[HSE06 hybrid DFT] Mg₂Ni₁₀As₃P (space group C2), -1.5% biaxial strain in the (010) plane: density of states within about 0.4 eV of the Fermi energy = 0.384 states/eV per atom, strain energy = 3.475 meV/atom, average in-plane normal stress (+ tensile, − compressive) = -2.710 GPa
[r2SCAN+D3(BJ)] TaNbS₂Te₂ (space group P3m1): density of states within about 0.4 eV of the Fermi energy = 0.719 states/eV per atom
[DFT-LDA] Li₂ReSe₃ (space group R3̄c): density of states within about 0.4 eV of the Fermi energy = 0.513 states/eV per atom
[AM05] Cu₆Hf₂TaAs₆ (space group P3̄1m): density of states within about 0.4 eV of the Fermi energy = 0.356 states/eV per atom